DFT results

Q: What does Stillinger-Weber (force field) give for a Cd<sub>3</sub>Zn<sub>2</sub>S<sub>2</sub>Se<sub>3</sub>(11-20) slab [R3m, no. 160] (t<sub>film</sub> = 8.2 Å)?
A: The E<sub>surf</sub> is 0.86 J/m2.